Q: What does rev-vdW-DF2 give for RhCl(PF3)2* dissociation to Rh(PF3)2* + Cl* on Zn/Rh(111) with 15.9 Zn atoms/nm² (A = 1.57 nm²) (remark: this method missed its lab check on clean surfaces' barriers; it may split as it lands)?
A: The activation energy from the adsorbed reactant is 0.11 eV.